Calculated properties

Formula & Space group & Method & Result \\
\hline
Nb3Mo3B4 (niobium molybdenum boride) & Amm2, no. 38 & DFT (r2SCAN) & shortest B–B distance 1.86 angstrom; shortest Mo–B distance 2.39 angstrom; shortest Nb–B distance 2.42 angstrom \\
V-Ni-Rh compound V2Ni2Rh & C2/m, no. 12 & DFT (r2SCAN) & shortest V–Ni distance 2.51 angstrom; shortest V–Rh distance 2.53 angstrom \\
La3IrSi2 (lanthanum iridium silicide) & Pnma, no. 62 & DFT (r2SCAN) & C11 102 GPa; C12 43.0 GPa; C13 45.3 GPa; C22 114 GPa; C23 53.8 GPa; C33 67.8 GPa \\
LaRu4B4 (lanthanum ruthenium boride) & P4_2/n, no. 86 & DFT (r2SCAN) & N(E_F) 0.72 per eV per atom \\